Calculated properties

Within RPBE//r2SCAN+rVV10, a neutral S atom on Ge's site in Cl-terminated Ge(001)-(2×1) (1.28 nm² surface cell) (remark: r2SCAN+rVV10 missed its lab check; the dopant has lost some of that site's bonds) is found to have an energy of the atom in the fourth layer between the dimer rows relative to the ninth layer of -0.24 eV.